Computed values

formula & case & theory & remark & E$_a$(from adsorbed state, 250 °C) in the Arrhenius rate law [eV] & log10 of the surface reaction rate constant relative to the adsorbed state, k in s⁻¹, T = 250 °C & log k$_b$ (base 10, backward reaction, s⁻¹) at 250 °C & log10 of the probability of reaction per gas-surface collision at 250 °C \\
\hline
a-HfO$_2$ with an OH site density of 6.7 sites/nm² & reaction O-H* + RuCpEt(CO)2 → O-RuEt(CO)2* + CpH (RuCpEt(CO)2 = dicarbonyl(cyclopentadienyl)(ethyl)ruthenium), 10 Pa gas pressure, 1.19 nm² cell & transition-state theory on optB88-vdW//r²SCAN+rVV10 & r2SCAN+rVV10 missed its lab check on sticking probabilities; a higher saddle may lie on the way; one patch of a glass that a learned potential made & 1.27 & 0.2 & 7.4 & -8.0 \\